First-principles data

amorphous Si3N4, surface groups: 4.3 NH2/nm² + 4.3 NH/nm², reaction [C2H2N3]* + MoCl5 → Cl* + [C2H2N3]MoCl4 at a full inhibitor layer of 1,2,4-triazole (bound by triazole + NH2* → C2H2N3* + NH3; 3.4 per nm²), 1.16 nm² cell, gas at 10 Pa; transition-state theory on optB88-vdW//r²SCAN+rVV10 (remark: not checked against measurements; its edge-sharing tetrahedra may be unusually reactive; one patch of a glass that a learned potential made; the slab has a lower form; with estimated vibrations); log10 of the desorption rate constant of the gaseous product in s⁻¹ at 400 °C: 13.1